DFT results

N4Sc4Ti in I4/m, No. 87 / PBEsol / stiffness matrix element C33 360.2 GPa / stiffness matrix element C44 119.4 GPa / Poisson's ratio ν_H in the Hill approximation 0.210 / longitudinal wave velocity of the polycrystalline aggregate 8.977 km s⁻¹ / isotropic aggregate V_S 5.436 km s⁻¹ / elastic-constant Debye temperature T_D 780.7 K
Y2O2BrI in P4mm / LDA / stiffness matrix element C33 29.47 GPa / stiffness matrix element C44 15.51 GPa / Poisson's ratio ν_H in the Hill approximation 0.217
Pd2Ni2AsP in P4mm / PBEsol / stiffness matrix element C33 270.1 GPa / stiffness matrix element C44 13.03 GPa / Poisson's ratio ν_H in the Hill approximation 0.457 / longitudinal wave velocity of the polycrystalline aggregate 4.668 km s⁻¹ / isotropic aggregate V_S 1.314 km s⁻¹ / elastic-constant Debye temperature T_D 189.0 K
CuGa2Ti6 in P-62m, No. 189 / HSE06 / stiffness matrix element C33 219.9 GPa / stiffness matrix element C44 93.78 GPa / Poisson's ratio ν_H in the Hill approximation 0.266 / longitudinal wave velocity of the polycrystalline aggregate 6.497 km s⁻¹ / isotropic aggregate V_S 3.668 km s⁻¹ / elastic-constant Debye temperature T_D 482.1 K
RbPdF6 in R-3m / PBEsol / stiffness matrix element C33 31.84 GPa / stiffness matrix element C44 3.36 GPa / Poisson's ratio ν_H in the Hill approximation 0.329 / longitudinal wave velocity of the polycrystalline aggregate 2.501 km s⁻¹ / isotropic aggregate V_S 1.263 km s⁻¹ / elastic-constant Debye temperature T_D 166.8 K
Ga2Mn2Se5 in P-3m1, No. 164 / rVV10 (remark: not the ground state) / stiffness matrix element C33 63.03 GPa / stiffness matrix element C44 12.87 GPa / largest local spin magnetic moment μ_spin 4.260 μ_B / Poisson's ratio ν_H in the Hill approximation 0.280
BiIn2Ti5 in I4/mmm, No. 139 / PBEsol / stiffness matrix element C33 157.4 GPa / stiffness matrix element C44 88.46 GPa / Poisson's ratio ν_H in the Hill approximation 0.281 / longitudinal wave velocity of the polycrystalline aggregate 4.993 km s⁻¹ / isotropic aggregate V_S 2.754 km s⁻¹ / elastic-constant Debye temperature T_D 347.0 K
Ag2Pd7 in P-31m, No. 162 / PBEsol / stiffness matrix element C33 290.0 GPa / stiffness matrix element C44 47.06 GPa / Poisson's ratio ν_H in the Hill approximation 0.362 / longitudinal wave velocity of the polycrystalline aggregate 4.658 km s⁻¹ / isotropic aggregate V_S 2.168 km s⁻¹ / elastic-constant Debye temperature T_D 295.0 K
K5LiSb2 in R-3m, No. 166 / PBEsol / stiffness matrix element C33 31.90 GPa / stiffness matrix element C44 2.11 GPa / Poisson's ratio ν_H in the Hill approximation 0.326
Ag4Pt5 in I4/mmm / PBEsol / stiffness matrix element C33 250.6 GPa / stiffness matrix element C44 78.66 GPa / Poisson's ratio ν_H in the Hill approximation 0.370 / longitudinal wave velocity of the polycrystalline aggregate 4.057 km s⁻¹ / isotropic aggregate V_S 1.845 km s⁻¹ / elastic-constant Debye temperature T_D 247.6 K
Zr6CuAs2 in P-62m / PBEsol / stiffness matrix element C33 196.2 GPa / stiffness matrix element C44 81.18 GPa / Poisson's ratio ν_H in the Hill approximation 0.278 / longitudinal wave velocity of the polycrystalline aggregate 5.512 km s⁻¹ / isotropic aggregate V_S 3.057 km s⁻¹ / elastic-constant Debye temperature T_D 379.2 K
Pt2SnSr5 in I4/mcm, No. 140 / HSE06 / stiffness matrix element C33 46.34 GPa / stiffness matrix element C44 18.50 GPa / Poisson's ratio ν_H in the Hill approximation 0.293
BeCd4Se5 in I-4, No. 82 / r2SCAN / stiffness matrix element C33 74.76 GPa / stiffness matrix element C44 27.89 GPa / Poisson's ratio ν_H in the Hill approximation 0.341 / longitudinal wave velocity of the polycrystalline aggregate 3.914 km s⁻¹ / isotropic aggregate V_S 1.921 km s⁻¹ / elastic-constant Debye temperature T_D 216.8 K
TaNb2C2 in R-3m / PBEsol / stiffness matrix element C33 458.1 GPa / stiffness matrix element C44 117.8 GPa / Poisson's ratio ν_H in the Hill approximation 0.274 / longitudinal wave velocity of the polycrystalline aggregate 6.655 km s⁻¹ / isotropic aggregate V_S 3.715 km s⁻¹ / elastic-constant Debye temperature T_D 528.6 K
Sr4BiP2 in I-42d / PBEsol / stiffness matrix element C33 87.51 GPa / stiffness matrix element C44 12.85 GPa / Poisson's ratio ν_H in the Hill approximation 0.319
Hf5Ru4V in P4/mmm, No. 123 / PBEsol (remark: not the ground state; doubtful) / stiffness matrix element C33 337.4 GPa / stiffness matrix element C44 86.26 GPa / Poisson's ratio ν_H in the Hill approximation 0.290 / longitudinal wave velocity of the polycrystalline aggregate 4.897 km s⁻¹ / isotropic aggregate V_S 2.665 km s⁻¹ / elastic-constant Debye temperature T_D 346.8 K